DFT results

MnLi<sub>2</sub>TeO<sub>6</sub> (space group C2) was studied in DFT-PBEsol, where its formation energy from the elements equals -1.64 eV atom⁻¹. YScInN3 (space group Pmmn) was studied in DFT-r2SCAN, where its formation energy from the elements equals -1.32 eV atom⁻¹.